[HSE06 ΔSCF on r2SCAN+rVV10 geometries] hydroxylated monoclinic HfO2(001), with 7.6 bridging OH per nm², Hf atom (in C11H24HfN3; bonded to 3 N and 5 C, and to O of the surface) of reacted HfCp(NMe2)3 (turned into C11H24HfN3 (with H from the slab, on Hf and O)), coverage 0.95 per nm² (remark: its lab check passed, but had no case like this; its calibration, in a metal, may not carry over; other products may be lower; less sure for a transition metal in a compound): core-level Hf 4f7/2 binding energy (from the vacuum level of the adsorbate-free surface, calibrated to one measured line) = 21.82 eV